{"compound": "oxygen-deficient Al-doped rutile TiO2 (2 Ti-site Al and 1 O vacancy in 16 f.u.)", "system": "lowest arrangement found, (101) film strained 50% of the way to the lattice of RuO2, space group P1, the ideal rutile cell's axes, single domain at 0 K and fixed strain", "method": "r²SCAN+rVV10 with PBEsol's Born charges and ε∞", "remark": "this method missed its lab check; the rutile cell can't hold a distortion that may lower it; for one orientation of the dopants; the cell is polar, so this may be a frozen ferroelectric's response; undoped rutile TiO2 comes out much too soft", "out-of-plane dielectric constant between fields of ±1 MV/cm": 181, "induced out-of-plane polarisation at a field of 1 MV/cm, in the stiffer sense [μC/cm²]": 15.09, "ESD (1 MV/cm, field normal to film, stiffer sense) [J/cm³]": 5.75}
{"compound": "reaction RuCp2(g) → Ru(s) + 15/2 C(s) + 5/2 CH4(g)", "method": "r²SCAN+rVV10//rev-vdW-DF2", "remark": "this method missed its lab check, putting depositions too far uphill", "electronic energy of reaction [eV]": -4.67, "free energy change of the reaction at 200 °C, 1 bar of each gas [eV]": -5.52, "free energy change of the reaction at 300 °C, 1 bar of each gas [eV]": -5.69, "free energy change of the reaction at 400 °C, 1 bar of each gas [eV]": -5.84}
{"compound": "isolated neutral Ar–Xe atom pair", "system": "most stable electronic state found, E = 0 for the dissociated atoms", "method": "scalar-relativistic Hartree-Fock", "remark": "the same calculation in r2SCAN missed its lab check on noble gases' repulsion below 80 eV", "interatomic potential at 3.25 Å [eV]": 0.245, "interatomic potential at 3.5 Å [eV]": 0.111, "interatomic potential at 3.75 Å [eV]": 0.049}
{"compound": "InGaZnO4 in the amorphous state", "system": "O atom (of those within 4 Å) whose 1s level changes most at interstitial H (charge -1)", "method": "HSE06 ΔSCF on r²SCAN geometries", "remark": "not checked against measurements; a learned potential made the glass; without the cell's charged background, about 0.2 eV higher per unit of positive charge; some sites aren't minima in HSE06; some sites include a lasting rearrangement of the glass; most sites probably have a lower form", "O 1s ⟨ΔEb⟩ over 63 sites (zero at the mean O binding energy of the film without defects) [eV]": -0.33, "shift in O 1s core-electron binding energy (ΔCEBE) from the O average of the film without defects, minimum of 63 sites [eV]": -1.24, "highest O 1s core-level shift among 63 sites, relative to the mean O 1s binding energy of the defect-free film [eV]": 0.85, "mean O 1s binding-energy shift of the 3 sites coordinated by 2 Ga and 1 Zn, referenced to the mean for O in the defect-free film [eV]": -0.33, "mean O 1s binding-energy shift of the 4 sites coordinated by 1 Ga and 2 Zn, referenced to the mean for O in the defect-free film [eV]": -0.48, "mean O 1s binding-energy shift of the 8 sites coordinated by 2 In and 1 Ga, referenced to the mean for O in the defect-free film [eV]": -0.63}